DFT results

Compound  Space group  System  measured  Method  Remark  Result
cubic Sr2VPtO6  Fm-3m  -  -  PET-OMAD-S (machine-learned potential)  -  G_Hill 59.69 GPa; E_VRH 160.4 GPa; elastic stiffness coefficient c11 235.2 GPa; elastic stiffness coefficient c12 138.7 GPa; elastic stiffness coefficient c44 68.81 GPa; Poisson's ratio (Hill) 0.344
orthorhombic Sn2HgSeTe2  Imm2  -  -  vdW-DF-cx  -  electronic density of states near the Fermi level (within about 0.2 eV) 0.329 states/eV per atom
rhombohedral AgIn4I5  R-3m  -  -  DFT (r2SCAN)  -  hole effective mass m_h* harmonically averaged over directions 0.327 m_e; G_Hill 3.58 GPa; E_VRH 10.11 GPa; elastic stiffness coefficient c11 20.66 GPa; elastic stiffness coefficient c12 17.80 GPa
W2MoSe6  P-6m2  -  -  r2SCAN+D3(BJ)  doubtful  effective mass of electrons 0.60 m_e
TiScO3  Pm-3m  -  -  DFT (r2SCAN)  -  lowest zone-centre optic mode frequency (negative when imaginary) -196.0 cm^-1
ZnO  R3m  -1% biaxial strain in the (10-10) plane  unstrained ZnO (P63mc): electron mass = 0.26 m_e (average over directions if wurtzite)  PBEsol+D3  -  effective mass of electrons 0.15 m_e
orthorhombic KTlCdSnTe4  I222  -  -  OFR2  doubtful  effective mass of electrons 0.30 m_e
CH3SiNO  Pnma  -1% biaxial strain in the (001) plane  -  HSE06+D3  -  calculated band-gap energy 7.16 eV